DFT-r2SCAN gives monoclinic AgLa₂Si₂ (C2/m, No. 12) a shortest Si–Si distance of 2.37 Å, an Ag–Si nearest-neighbor distance of 2.57 Å, a La–Si nearest-neighbor distance of 3.13 Å and a La–Ag nearest-neighbor distance of 3.24 Å.